{"formula": "InCuGa2O4", "sg": "P-6m2", "xc": "r2SCAN meta-GGA", "energy of formation [eV per atom]": -1.58}